First-principles data

AM05 run on fluorite-type CoSi2 (Fm-3m), +2% biaxial strain in the (001) plane, other dimensions held finished: product of resistivity and electron mean free path in the ab plane = 9.230 10⁻¹⁶ Ω m², product of resistivity and electron mean free path along the c direction = 9.736 10⁻¹⁶ Ω m², total energy per atom referenced to zero strain = 12.56 meV atom⁻¹, mean in-plane normal stress in the tension-positive convention = 7.834 GPa
PBEsol run on rhombohedral V2AuC (R3m) (remark: without LO-TO splitting) finished: ω_max(Γ) = 736 cm^-1
r2SCAN+D3(BJ)-ATM run on rhombohedral InGaSb2 (R3m) finished: mean density of states in a window of roughly ±0.2 eV centred on EF = 0.019 states/eV per atom
HSE06 run on orthorhombic TiIrPtNi (Pmmm) finished: average electron speed at the Fermi level = 3.745 10⁵ m/s, ν_VRH = 0.284, longitudinal sound speed in the polycrystalline material = 5.437 km/s, transverse sound velocity vt of the polycrystalline aggregate = 2.987 km/s, Debye temperature ΘD from the average sound velocity = 416.4 K
r2SCAN run on tetragonal LiLa2CuO2S2 (P-4m2), -1.6% biaxial strain in the (100) plane finished: average volume per atom = 16.7 Å³/atom
HSE06 run on MoZnAl2 (I-4m2) finished: bulk modulus B = 150 GPa
HSE06 run on rhombohedral LiSnBi (R-3m) (remark: doubtful: it includes the strain energy of another functional's geometry) finished: heat of formation = -0.19 eV atom⁻¹
vdW-DF-cx run on trigonal BaSr2S3 (P-3m1) finished: calculated electronic band gap = 2.34 eV